Sc2Pt2BiSb in P-4m2 (temperature: 300, grain: 50) was studied in Boltzmann equation in PET-MAD, on a structure that the potential relaxed and DFT didn't, where its mean phonon thermal conductivity κ_ph at room temperature and 50 nm grain size from the Boltzmann transport equation with a machine-learned interatomic potential equals 3.54 W/(m·K).
tetragonal ScNbIr2Bi2 in P-4m2 (temperature: 300, grain: 50) was studied in Boltzmann equation in PET-MAD, on a structure that the potential relaxed and DFT didn't, where its mean phonon thermal conductivity κ_ph at room temperature and 50 nm grain size from the Boltzmann transport equation with a machine-learned interatomic potential equals 3.04 W/(m·K).